Compound & System & Method & Remark & log10 of the net turnover frequency in s⁻¹ at 150 °C, neglecting competing reactions & log10 of the net turnover frequency in s⁻¹ at 250 °C, neglecting competing reactions & log10 of the net turnover frequency in s⁻¹ at 350 °C, neglecting competing reactions \\
\hline
clean (100) surface of TiN & reaction [C6H6N]* + InMe3 → Me* + [C6H6N]InMe2* (InMe3 = trimethylindium) at a full inhibitor layer of aniline (bound by aniline → C6H6N* + ½ H2; 4.5 per nm²), less one molecule per cell,, A = 1.78 nm², P = 10 Pa & transition-state theory on optB88-vdW//r²SCAN+rVV10 & not checked against measurements; the product can fall back, so it assumes a further step that takes 1 s; with estimated vibrations & -8.1 & -9.3 & -10.1 \\